compound, symmetry, system, functional, result
Li2RaSiS4, I-42m, "(100) surface, 6.6 Å film", DFT (PBEsol), γ_surf 0.44 J m⁻²
Mg4HfSnO8, F-43m, "In_Sn, 1 in 4", DFT (PBEsol), M_tot per cell 1 Bohr magnetons; highest spin moment of any atom 0.119 Bohr magnetons
NdOs4P12, Im-3, "Fe substituting for Os, 1 in 8", DFT (PBEsol), DOS within ~0.4 eV of E_F 0.709 states/eV per atom; DOS spin polarization near E_F 37.94 %; M_tot per cell 6.194 Bohr magnetons; highest spin moment of any atom 3.137 Bohr magnetons
Ca6AuZn5, C2/m, "Mg substituting for Zn (next to 8 Ca), 1 in 15", DFT (PBEsol), DOS within ~0.4 eV of E_F 0.668 states/eV per atom